Simulation summary

| Compound | Case | Method | Remark | Cl–Al bond length to the surface [angstrom] | Δz above the uppermost heavy atom of the adsorbate-free surface [angstrom] |
|---|---|---|---|---|---|
| clean (0001)-oriented α-Al₂O₃ surface | Cl atom (bonded to Al of the surface) of the adsorbed product of the step SiCl3* → SiCl2* + Cl* (earlier: Si2Cl6 dissociates at its bond to SiCl3; SiCl3 = trichlorosilyl), adsorption density 0.73 nm⁻² | r2SCAN+rVV10 | the product may have lower forms | 2.13 | 2.7 |